Simulation summary

With HSE06 ΔSCF on r2SCAN+rVV10 geometries, we obtain for a surface Ga atom (bonded to 3 O, and to N of the adsorbate; 1.1 Å below the adsorbate-free surface's top heavy atom) beside the adsorbed product of the step Hf(NMe2)3* → Hf(NMe2)2* + NMe2* (earlier: Hf(NMe2)4 dissociates at its bond to NMe2) on bare a-InGaZnO4 (coverage 0.86 per nm²) (remark: its lab check passed, but had no case like this; one small patch, and a learned potential made the glass; the product may have lower forms) a core-level Ga 2p3/2 binding-energy shift (relative to the substrate's own line) of 0.00 eV.
With LAK on r2SCAN geometries, we obtain for a Zn atom (bonded to 4 O; to 5 O without the defect; 2.26 Å from the defect) at interstitial H (charge -1; as a hydroxyl; nearest metals Zn at 2.3 Å, In at 2.5 Å, Ga at 2.8 Å, In at 3.0 Å and Zn at 3.2 Å) in amorphous InGaZnO_x (In/Ga/Zn molar ratio 5/1/6) (remark: such values missed their lab check; a learned potential made the glass; it may ionize in a larger cell; metals trap two of the electrons, and in HSE06 such forms are almost never as stable as charge +1; includes a lasting rearrangement of the glass) a quadrupole coupling C_Q of ⁶⁷Zn of 26.0 MHz.
Calculations on a scandium–scandium defect pair (ScHf–ScHf) in ordered Hf0.5Zr0.5O2 in Pc, No. 7 (polar orthorhombic phase, Hf and Zr in alternate (001) planes, charge -1, spin 1/2, about C1 symmetry, nucleus: Zr with 7 O at 2.04 to 2.25 Å, 2.25 Å from the atom with the most spin) with r2SCAN on HSE06 geometries (remark: this charge is never the stable one) yield a quadrupole coupling eQVzz/h of ⁹¹Zr of -30.2 MHz and a net spin on the atom (in its Voronoi cell) of -0.011 electrons.
With RPBE on r2SCAN geometries, we obtain for tungsten diffusing by the vacancy mechanism in purple gold (AuAl2) in Fm-3m, No. 225 (on Al's site, paired with a vacancy of Al, rich limits set by the pure elements or spontaneous vacancies, ignoring other compounds) (remark: the same calculation in r2SCAN missed its lab check; diffusion in real samples may be far faster) an activation energy of diffusion with equilibrium vacancies (Au-rich) of 2.04 eV and an activation energy of diffusion with equilibrium vacancies (Al-rich) of 2.66 eV.